Relaxed structures from a DFT study of Cu on Si's site at the C core of the Frank partial of vacancy type in SiC (P63mc)

They can include metastable forms and reference structures, such as a clean host or a free molecule. Learned potentials proposed many of the starting structures, and made any amorphous part.

The defect in the dipole's cell (C360CuSi359, charge +1), relaxed in r2SCAN:
720
Lattice="15.9459 -19.0004 0.0069 16.0182 19.0004 0.1043 0 0 12.3107" pbc="T T T"
Si 17.701 -13.539 0.03
C 17.717 -11.624 0.036
Si 19.482 -8.425 0.046
Si 12.56 -3.342 0.036
Si 3.535 0.33 0.019
C 3.572 2.264 0.029
Si 21.267 -10.866 0.059
C 21.262 -8.983 0.054
C 19.493 -6.54 0.055
Si 21.247 -5.859 0.063
C 16.048 -4.061 0.061
C 21.263 -3.995 0.076
Si 17.808 -3.436 0.078
C 17.878 -1.563 0.111
C 12.65 -1.492 0.093
Si 10.91 -0.851 0.123
Si 16.139 -0.935 0.104
Si 21.363 -0.912 0.127
C 16.108 0.931 0.13
C 10.93 0.957 0.142
Si 14.369 1.55 0.12
C 9.044 2.938 0.065
Si 5.374 2.975 0.069
C 14.284 3.409 0.104
C 19.486 3.421 0.123
Si 10.751 3.771 0.094
Si 21.243 3.987 0.124
Si 16.028 4.057 0.108
C 5.366 4.917 0.063
C 10.702 5.622 0.083
Si 7.115 5.756 0.069
C 21.271 5.847 0.09
C 16.008 5.931 0.093
Si 12.467 6.385 0.086
Si 17.771 6.573 0.092
C 7.131 7.661 0.063
C 12.476 8.259 0.075
Si 10.668 8.686 0.069
Si 19.534 1.552 0.182
C 21.269 0.916 0.273
Cu 8.939 1.006 0.318
C 8.054 -3.399 1.327
C 25.258 0.46 1.346
Si 8.003 -5.286 1.418
C 16.767 -16.743 1.532
C 13.229 -14.042 1.518
Si 15.025 -13.486 1.541
C 9.732 -11.114 1.509
Si 13.289 -10.833 1.535
C 13.279 -8.944 1.539
C 7.953 -8.41 1.481
Si 11.529 -8.176 1.516
C 11.547 -6.298 1.515
Si 13.359 -5.846 1.547
C 6.185 -5.686 1.476
Si 9.876 -3.114 1.541
C 2.65 -2.887 1.478
Si 4.486 -2.29 1.478
Si 24.232 -1.103 1.53
Si 0.758 0.333 1.503
Si 27.181 0.528 1.493
C 18.607 -14.179 1.572
Si 20.387 -13.473 1.594
C 15.044 -11.57 1.553
C 20.398 -11.559 1.594
Si 18.605 -10.978 1.579
C 18.605 -9.084 1.58
C 23.933 -8.742 1.598
Si 16.838 -8.453 1.567
Si 22.128 -8.296 1.595
C 16.859 -6.566 1.577
C 22.129 -6.43 1.6
Si 18.623 -5.933 1.594
Si 23.876 -5.706 1.593
C 18.659 -4.061 1.612
C 13.419 -3.99 1.569
C 23.853 -3.887 1.589
Si 15.199 -3.422 1.598
Si 20.407 -3.401 1.621
Si 25.505 -2.974 1.587
C 29.116 -2.933 1.575
C 15.276 -1.554 1.63
Si 13.545 -0.922 1.631
C 4.442 -0.334 1.571
C 30.877 -0.303 1.581
C 13.525 0.922 1.649
C 6.327 2.376 1.617
C 27.359 2.516 1.576
Si 2.64 2.902 1.556
Si 29.178 3.025 1.603
Si 8.063 3.297 1.627
C 11.671 3.326 1.647
C 16.889 3.438 1.65
Si 23.871 3.794 1.569
Si 13.408 3.991 1.644
C 8.036 5.215 1.609
C 23.929 5.638 1.581
C 13.372 5.841 1.629
C 18.638 5.931 1.634
Si 25.75 5.991 1.601
Si 9.785 6.104 1.619
Si 15.128 6.539 1.63
Si 20.413 6.506 1.626
C 9.802 7.984 1.611
Si 7.988 8.382 1.6
C 15.128 8.425 1.616
C 20.42 8.388 1.609
Si 23.995 8.704 1.595
Si 13.337 8.946 1.613
Si 18.661 9.08 1.612
C 13.328 10.844 1.599
C 18.653 10.981 1.599
Si 11.52 11.302 1.594
Si 22.212 11.401 1.594
Si 16.87 11.638 1.599
C 11.506 13.216 1.585
C 16.858 13.562 1.588
Si 13.228 14.09 1.581
Si 18.658 14.182 1.588
Si 14.975 16.757 1.577
C 20.496 -1.542 1.658
C 10.018 -1.291 1.708
Si 18.738 -0.935 1.654
C 18.688 0.928 1.707
Si 11.774 1.512 1.67
Si 16.951 1.563 1.671
C 22.085 3.357 1.669
Si 18.637 4.056 1.657
C 8.8 -0.365 1.886
Si 22.162 1.513 1.852
Si 6.121 0.46 2.039
C 7.497 -0.802 2.134
Si 7.227 -2.615 2.84
Si 24.473 1.272 2.829
C 14.031 -16.692 3.038
Si 8.862 -7.888 3.018
C 8.864 -6 2.98
Si 5.333 -4.957 3.018
C 5.374 -3 2.999
C 1.67 -0.315 3.048
Si 15.859 -16.09 3.067
C 15.907 -14.167 3.082
Si 17.702 -13.54 3.106
Si 12.378 -13.306 3.056
C 17.718 -11.624 3.113
C 12.387 -11.395 3.07
Si 15.943 -10.966 3.096
Si 21.266 -10.868 3.135
Si 10.64 -10.59 3.051
C 15.946 -9.073 3.101
C 21.262 -8.985 3.132
C 10.614 -8.704 3.051
Si 14.19 -8.376 3.082
Si 19.482 -8.425 3.123
Si 24.807 -8.036 3.136
C 14.215 -6.497 3.088
C 19.493 -6.54 3.132
C 24.81 -6.166 3.132
Si 15.998 -5.932 3.114
Si 21.247 -5.859 3.14
Si 10.694 -5.628 3.055
Si 26.531 -5.265 3.13
C 16.048 -4.061 3.134
C 10.76 -3.775 3.081
Si 12.586 -3.369 3.118
Si 23 -3.313 3.125
C 26.5 -3.337 3.125
Si 28.163 -2.333 3.108
C 23.16 -1.417 3.099
C 28.055 -0.272 3.059
Si 3.476 0.321 3.095
Si 29.948 0.356 3.111
C 3.564 2.265 3.1
Si 5.361 3.011 3.145
C 24.691 3.088 3.089
Si 26.537 3.318 3.12
C 5.361 4.931 3.132
C 26.598 5.238 3.14
Si 7.115 5.756 3.148
Si 23.071 6.319 3.129
C 7.131 7.659 3.138
C 23.077 8.191 3.133
Si 10.666 8.685 3.149
Si 21.325 8.949 3.144
C 10.671 10.565 3.135
C 21.313 10.84 3.135
C 15.984 10.985 3.14
Si 14.184 11.555 3.136
Si 19.549 11.587 3.138
C 14.158 13.496 3.123
C 19.545 13.511 3.128
Si 15.94 14.19 3.125
C 15.909 16.12 3.118
Si 17.73 16.756 3.126
C 21.263 -3.995 3.153
Si 17.809 -3.437 3.153
C 17.879 -1.564 3.183
C 12.736 -1.54 3.181
Si 11.041 -0.918 3.206
Si 16.14 -0.938 3.175
Si 21.362 -0.912 3.204
C 11.028 0.879 3.22
C 16.11 0.927 3.2
Si 14.373 1.546 3.191
C 8.973 2.837 3.185
C 14.287 3.405 3.182
C 19.486 3.421 3.201
Si 10.732 3.746 3.182
Si 21.243 3.987 3.202
Si 16.029 4.056 3.186
C 10.684 5.601 3.166
C 21.271 5.846 3.168
C 16.008 5.929 3.171
Si 12.46 6.376 3.166
Si 17.771 6.572 3.17
C 12.473 8.253 3.154
C 17.773 8.466 3.154
Si 15.998 9.081 3.153
C 21.269 0.916 3.35
Si 9.226 0.986 3.256
Si 19.533 1.551 3.258
C 8.055 -3.408 4.417
C 25.257 0.46 4.424
Si 8.009 -5.286 4.504
Si 6.123 0.438 4.499
C 16.766 -16.743 4.61
C 18.607 -14.179 4.649
C 13.229 -14.042 4.596
Si 15.025 -13.486 4.618
C 15.045 -11.571 4.63
C 9.732 -11.115 4.587
Si 13.29 -10.834 4.612
C 13.281 -8.945 4.616
Si 16.838 -8.453 4.645
C 7.953 -8.412 4.559
Si 11.531 -8.179 4.595
C 11.552 -6.305 4.596
Si 13.365 -5.855 4.629
C 6.188 -5.687 4.555
Si 9.866 -3.085 4.604
C 2.64 -2.891 4.555
Si 4.471 -2.291 4.555
Si 24.231 -1.103 4.608
C 4.388 -0.336 4.634
Si 0.758 0.333 4.589
Si 27.18 0.528 4.57
Si 2.639 2.902 4.637
Si 23.871 3.794 4.647
Si 20.387 -13.474 4.677
C 20.399 -11.559 4.673
Si 18.605 -10.978 4.656
C 18.605 -9.084 4.658
C 23.933 -8.743 4.675
Si 22.127 -8.295 4.673
C 16.858 -6.566 4.654
C 22.128 -6.43 4.678
Si 18.622 -5.933 4.671
Si 23.876 -5.706 4.671
C 18.659 -4.061 4.689
C 13.433 -4.006 4.655
C 23.852 -3.887 4.666
Si 15.21 -3.428 4.678
Si 20.407 -3.401 4.698
Si 25.505 -2.974 4.665
C 29.115 -2.933 4.653
C 15.306 -1.562 4.715
C 20.496 -1.542 4.734
C 10.019 -1.243 4.743
Si 13.586 -0.932 4.715
Si 18.737 -0.937 4.731
C 30.877 -0.304 4.662
C 13.563 0.913 4.733
Si 11.825 1.489 4.746
Si 16.95 1.56 4.747
C 6.29 2.405 4.697
C 27.359 2.516 4.653
Si 29.179 3.024 4.68
Si 8.017 3.314 4.713
C 11.67 3.304 4.72
C 16.889 3.436 4.727
C 22.085 3.357 4.746
Si 13.406 3.985 4.719
Si 18.637 4.055 4.735
C 8.025 5.217 4.693
C 23.929 5.638 4.659
C 13.369 5.835 4.706
C 18.638 5.93 4.712
Si 25.75 5.991 4.678
Si 9.776 6.1 4.701
Si 15.126 6.536 4.707
Si 20.413 6.505 4.704
C 9.801 7.981 4.689
Si 7.987 8.382 4.679
C 15.127 8.422 4.694
C 20.42 8.387 4.687
Si 23.995 8.703 4.673
Si 13.335 8.943 4.69
Si 18.661 9.079 4.691
C 13.328 10.842 4.677
C 18.652 10.98 4.68
Si 11.52 11.301 4.672
Si 22.213 11.402 4.673
Si 16.869 11.637 4.677
C 11.506 13.215 4.663
C 16.856 13.56 4.667
Si 13.227 14.089 4.66
Si 18.654 14.18 4.666
Si 14.974 16.756 4.656
C 8.794 -0.207 4.844
C 18.687 0.927 4.783
Si 22.161 1.513 4.93
C 7.442 -0.724 5.12
Si 7.235 -2.508 5.873
Si 24.473 1.271 5.907
C 14.031 -16.692 6.116
Si 15.858 -16.09 6.146
Si 12.378 -13.306 6.134
C 12.388 -11.395 6.147
Si 10.641 -10.592 6.129
C 10.615 -8.707 6.129
Si 8.865 -7.891 6.095
C 8.871 -6.008 6.057
Si 10.695 -5.621 6.125
Si 5.344 -4.938 6.091
C 10.762 -3.76 6.143
C 5.385 -2.972 6.069
C 1.69 -0.31 6.132
C 28.053 -0.272 6.136
C 15.906 -14.167 6.16
Si 17.701 -13.539 6.184
C 17.718 -11.624 6.191
Si 15.944 -10.967 6.174
Si 21.265 -10.864 6.213
C 15.947 -9.074 6.179
C 21.261 -8.982 6.209
Si 14.191 -8.378 6.162
Si 19.48 -8.424 6.201
Si 24.807 -8.036 6.214
C 14.218 -6.502 6.17
C 19.492 -6.539 6.21
C 24.81 -6.166 6.209
Si 15.999 -5.934 6.194
Si 21.246 -5.859 6.218
Si 26.531 -5.266 6.208
C 16.052 -4.064 6.217
C 21.262 -3.995 6.232
Si 12.591 -3.368 6.19
Si 17.812 -3.438 6.233
Si 22.999 -3.313 6.203
C 26.5 -3.337 6.203
Si 28.162 -2.334 6.186
C 12.743 -1.539 6.248
C 23.158 -1.417 6.177
Si 3.519 0.333 6.175
Si 29.945 0.356 6.19
C 3.561 2.267 6.182
Si 5.357 2.983 6.226
C 24.691 3.088 6.167
Si 26.537 3.318 6.198
C 5.358 4.923 6.215
C 26.598 5.237 6.218
C 10.683 5.595 6.241
Si 7.108 5.761 6.226
C 21.271 5.846 6.246
C 16.008 5.928 6.249
Si 23.071 6.319 6.207
Si 12.458 6.373 6.242
Si 17.77 6.572 6.248
C 7.128 7.663 6.217
C 23.077 8.191 6.211
C 12.472 8.251 6.231
C 17.772 8.465 6.232
Si 10.665 8.685 6.225
Si 21.325 8.949 6.222
Si 15.997 9.08 6.23
C 10.671 10.564 6.212
C 21.313 10.84 6.213
C 15.984 10.984 6.218
Si 14.184 11.555 6.213
Si 19.553 11.592 6.215
C 14.159 13.496 6.201
C 19.553 13.519 6.204
Si 15.941 14.192 6.203
C 15.91 16.122 6.197
Si 17.733 16.761 6.205
C 17.888 -1.565 6.266
Si 11.047 -0.911 6.256
Si 16.152 -0.94 6.259
Si 21.36 -0.913 6.282
C 11.05 0.886 6.287
C 16.12 0.926 6.284
Si 9.245 0.994 6.329
Si 14.386 1.543 6.274
Si 19.53 1.55 6.337
C 8.967 2.839 6.253
C 14.287 3.403 6.259
C 19.485 3.42 6.278
Si 10.727 3.737 6.255
Si 21.243 3.986 6.28
Si 16.029 4.055 6.263
C 21.267 0.915 6.428
C 8.07 -3.418 7.455
C 25.257 0.46 7.502
C 7.954 -8.41 7.637
C 6.191 -5.682 7.629
Si 8.014 -5.288 7.569
C 2.648 -2.883 7.633
Si 4.482 -2.276 7.623
Si 27.18 0.528 7.649
C 16.765 -16.742 7.689
C 18.605 -14.177 7.728
C 13.229 -14.042 7.674
Si 15.026 -13.486 7.697
Si 20.383 -13.468 7.749
C 15.045 -11.571 7.709
C 20.397 -11.555 7.75
C 9.732 -11.115 7.665
Si 18.604 -10.977 7.734
Si 13.29 -10.833 7.691
C 18.605 -9.083 7.736
C 13.281 -8.944 7.695
Si 16.837 -8.453 7.724
Si 11.53 -8.177 7.671
C 16.858 -6.565 7.735
C 11.55 -6.299 7.67
Si 13.364 -5.854 7.707
Si 23.876 -5.706 7.748
C 13.431 -4.004 7.732
C 23.852 -3.887 7.744
Si 9.875 -3.086 7.668
Si 25.505 -2.974 7.743
C 29.115 -2.933 7.731
Si 24.231 -1.103 7.686
C 4.431 -0.32 7.72
C 30.876 -0.303 7.738
Si 0.756 0.333 7.66
C 27.359 2.516 7.731
Si 2.637 2.904 7.713
Si 23.871 3.794 7.724
C 23.929 5.638 7.737
Si 11.52 11.301 7.749
Si 22.214 11.404 7.749
C 11.506 13.216 7.74
C 16.859 13.563 7.744
Si 13.227 14.09 7.737
Si 18.659 14.186 7.741
Si 14.974 16.757 7.733
C 23.933 -8.741 7.753
Si 22.127 -8.295 7.751
C 22.128 -6.43 7.755
Si 18.622 -5.932 7.75
C 18.659 -4.061 7.77
Si 15.209 -3.427 7.757
Si 20.407 -3.401 7.778
C 15.304 -1.562 7.793
C 20.496 -1.542 7.815
C 10.05 -1.246 7.801
Si 13.584 -0.932 7.79
Si 18.738 -0.937 7.814
C 8.844 -0.217 7.837
C 13.564 0.913 7.815
Si 11.826 1.488 7.822
Si 16.95 1.56 7.831
C 6.299 2.396 7.769
Si 29.179 3.024 7.758
Si 8.018 3.318 7.78
C 11.67 3.304 7.795
C 16.89 3.436 7.805
C 22.085 3.356 7.824
Si 13.407 3.985 7.795
Si 18.637 4.055 7.812
C 8.024 5.22 7.769
C 13.369 5.835 7.783
C 18.638 5.93 7.79
Si 25.75 5.991 7.756
Si 9.775 6.1 7.774
Si 15.126 6.536 7.784
Si 20.413 6.505 7.782
C 9.801 7.982 7.765
Si 7.987 8.384 7.755
C 15.127 8.422 7.771
C 20.42 8.388 7.765
Si 23.995 8.704 7.751
Si 13.335 8.943 7.767
Si 18.661 9.081 7.767
C 13.327 10.842 7.754
C 18.653 10.983 7.756
Si 16.87 11.639 7.754
C 18.687 0.927 7.866
C 7.502 -0.745 8.015
Si 22.161 1.512 8.007
Si 6.123 0.474 8.154
Si 7.254 -2.574 8.897
Si 24.473 1.271 8.985
C 8.866 -5.997 9.136
C 5.396 -2.966 9.138
C 14.031 -16.691 9.195
Si 15.859 -16.09 9.224
C 15.907 -14.167 9.239
Si 12.378 -13.305 9.212
C 12.387 -11.395 9.225
Si 10.64 -10.589 9.206
C 10.614 -8.703 9.206
Si 14.19 -8.375 9.241
Si 8.863 -7.886 9.174
Si 10.693 -5.621 9.202
Si 5.345 -4.941 9.166
C 10.759 -3.76 9.218
C 1.673 -0.312 9.206
C 28.055 -0.272 9.215
Si 3.481 0.325 9.249
C 24.69 3.088 9.245
Si 17.702 -13.539 9.263
C 17.718 -11.624 9.27
Si 15.943 -10.966 9.252
Si 21.264 -10.865 9.292
C 15.946 -9.073 9.257
C 21.261 -8.983 9.288
Si 19.481 -8.424 9.279
Si 24.807 -8.035 9.292
C 14.215 -6.497 9.251
C 19.493 -6.539 9.288
C 24.81 -6.166 9.287
Si 15.998 -5.932 9.274
Si 21.247 -5.859 9.296
Si 26.531 -5.265 9.285
C 16.048 -4.061 9.298
C 21.263 -3.995 9.31
Si 12.589 -3.367 9.268
Si 17.809 -3.437 9.313
Si 23 -3.313 9.281
C 26.5 -3.337 9.28
Si 28.163 -2.333 9.264
C 17.879 -1.564 9.348
C 12.741 -1.538 9.326
C 23.16 -1.418 9.255
Si 11.052 -0.912 9.327
Si 16.14 -0.938 9.342
Si 29.948 0.356 9.268
C 3.562 2.269 9.26
C 8.968 2.832 9.313
Si 5.357 3.022 9.299
Si 26.537 3.318 9.276
C 14.289 3.405 9.335
Si 10.73 3.744 9.326
Si 16.03 4.056 9.34
C 5.357 4.94 9.289
C 26.598 5.237 9.295
C 10.683 5.6 9.315
Si 7.111 5.766 9.301
C 21.272 5.846 9.323
C 16.009 5.929 9.325
Si 23.071 6.319 9.285
Si 12.46 6.375 9.319
Si 17.771 6.573 9.325
C 7.129 7.666 9.295
C 23.076 8.191 9.288
C 12.472 8.253 9.308
C 17.773 8.466 9.309
Si 10.666 8.686 9.302
Si 21.325 8.951 9.3
Si 15.998 9.082 9.307
C 10.671 10.565 9.29
C 21.314 10.843 9.29
C 15.984 10.986 9.295
Si 14.185 11.556 9.29
Si 19.553 11.593 9.292
C 14.159 13.496 9.278
C 19.554 13.522 9.281
Si 15.942 14.192 9.28
C 15.911 16.121 9.274
Si 17.733 16.759 9.281
Si 21.362 -0.912 9.361
C 11.032 0.882 9.362
C 16.11 0.927 9.37
Si 9.228 0.98 9.39
Si 14.373 1.547 9.358
Si 19.533 1.551 9.416
C 19.486 3.421 9.357
Si 21.243 3.987 9.358
C 21.269 0.916 9.506
C 8.049 -3.375 10.542
Si 8.003 -5.271 10.648
Si 6.147 0.474 10.592
C 25.258 0.46 10.579
C 9.732 -11.114 10.742
C 7.952 -8.41 10.714
Si 11.53 -8.175 10.749
C 11.547 -6.297 10.748
C 6.188 -5.679 10.707
Si 9.869 -3.102 10.748
C 2.652 -2.885 10.709
Si 4.484 -2.277 10.705
Si 0.762 0.333 10.746
Si 27.18 0.528 10.726
C 16.768 -16.743 10.768
C 18.608 -14.179 10.808
C 13.229 -14.041 10.751
Si 15.025 -13.486 10.774
Si 20.388 -13.474 10.836
C 15.044 -11.57 10.786
C 20.399 -11.559 10.831
Si 18.605 -10.978 10.813
Si 13.289 -10.833 10.768
C 18.605 -9.084 10.814
C 13.279 -8.944 10.773
C 23.933 -8.741 10.831
Si 16.838 -8.453 10.801
Si 22.127 -8.295 10.828
C 16.858 -6.566 10.812
C 22.129 -6.43 10.833
Si 18.623 -5.932 10.828
Si 13.36 -5.847 10.788
Si 23.876 -5.706 10.826
C 18.659 -4.061 10.847
C 13.42 -3.992 10.818
C 23.852 -3.887 10.822
Si 15.2 -3.422 10.838
Si 25.505 -2.974 10.821
C 29.117 -2.933 10.808
Si 24.232 -1.103 10.764
C 8.773 -0.36 10.762
C 4.415 -0.325 10.792
C 30.88 -0.303 10.819
C 6.304 2.416 10.849
C 27.359 2.516 10.809
Si 2.642 2.902 10.795
Si 29.178 3.025 10.836
Si 23.871 3.794 10.802
C 8.029 5.226 10.842
C 23.929 5.638 10.814
Si 25.75 5.991 10.834
C 9.802 7.985 10.842
Si 7.987 8.384 10.834
C 15.129 8.425 10.848
C 20.42 8.389 10.842
Si 23.995 8.704 10.828
Si 13.337 8.946 10.844
Si 18.661 9.081 10.845
C 13.328 10.844 10.831
C 18.654 10.984 10.833
Si 11.52 11.302 10.827
Si 22.214 11.405 10.826
Si 16.87 11.639 10.831
C 11.506 13.216 10.818
C 16.86 13.564 10.821
Si 13.228 14.09 10.814
Si 18.66 14.185 10.82
Si 14.976 16.757 10.812
Si 20.407 -3.401 10.855
C 15.279 -1.554 10.879
C 20.495 -1.541 10.892
C 9.998 -1.255 10.851
Si 13.551 -0.921 10.878
Si 18.737 -0.936 10.891
C 13.528 0.923 10.902
C 18.687 0.928 10.943
Si 11.775 1.512 10.906
Si 16.95 1.563 10.909
Si 8.046 3.312 10.85
C 11.676 3.325 10.864
C 16.889 3.438 10.884
C 22.085 3.357 10.902
Si 13.411 3.991 10.869
Si 18.637 4.056 10.89
C 13.373 5.841 10.86
C 18.638 5.931 10.867
Si 9.781 6.105 10.853
Si 15.128 6.539 10.861
Si 20.413 6.506 10.859
Si 22.162 1.513 11.085
C 7.537 -0.654 11.323
Si 7.256 -2.547 12.043
Si 24.474 1.272 12.062
Si 8.861 -7.886 12.249
C 8.86 -5.996 12.209
Si 5.344 -4.941 12.247
C 5.397 -2.966 12.225
C 14.031 -16.691 12.272
Si 15.858 -16.09 12.301
C 15.906 -14.166 12.316
Si 12.378 -13.305 12.289
C 12.386 -11.395 12.303
Si 15.943 -10.966 12.33
Si 10.64 -10.589 12.284
C 15.946 -9.073 12.334
C 10.613 -8.702 12.283
Si 14.19 -8.375 12.317
C 14.215 -6.498 12.325
Si 15.998 -5.932 12.349
Si 10.688 -5.623 12.281
C 10.743 -3.763 12.301
Si 28.163 -2.333 12.341
C 23.16 -1.417 12.333
C 1.7 -0.31 12.289
C 28.054 -0.272 12.291
Si 29.946 0.356 12.345
C 24.691 3.088 12.323
Si 24.808 -8.035 12.369
C 24.81 -6.166 12.365
Si 26.531 -5.265 12.363
Si 23 -3.313 12.359
C 26.5 -3.337 12.358
Si 26.537 3.318 12.353
C 26.598 5.238 12.373
Si 23.071 6.32 12.362
C 23.076 8.191 12.366
C 17.773 8.466 12.386
Si 21.325 8.95 12.377
Si 15.998 9.082 12.385
C 10.671 10.566 12.368
C 21.313 10.842 12.367
C 15.984 10.986 12.372
Si 14.185 11.556 12.368
Si 19.553 11.592 12.37
C 14.16 13.497 12.356
C 19.554 13.521 12.36
Si 15.943 14.193 12.358
C 15.915 16.123 12.351
Si 17.739 16.762 12.36
